Computed values

Crystal & Space group & System & Method & Remark & Result \\
\hline
monoclinic Al2 As3 Ga1 & C2/m & - & DFT-PBEsol & - & N(E) within ~0.4 eV of E$_{F}$ 0.426 states/eV per atom \\
trigonal ordered Ge$_{0.5}$SiSn$_{0.5}$C & P3m1 & Bi$_{Sn}$ center (site 2 of 2), dopant: Bi, 25% & DFT-r2SCAN & doubtful & N(E) within ~0.4 eV of E$_{F}$ 0.147 states/eV per atom \\
monoclinic Ge2 Si5 & Cm & V$_{Ge}^{0}$ center (site 3 of 4), Ge-rich limit, 42-atom supercell & RPBE & doubtful: it includes the strain energy of another functional's geometry & formation energy E$_{f}$ 2.97 eV \\
cubic Cu1 Li1 Pd2(110) surface & Fm-3m & 4.2 Å thin film & DFT (LDA) & doubtful: it includes the strain energy of another functional's geometry & γ$_{surf}$ 1.50 J/m² \\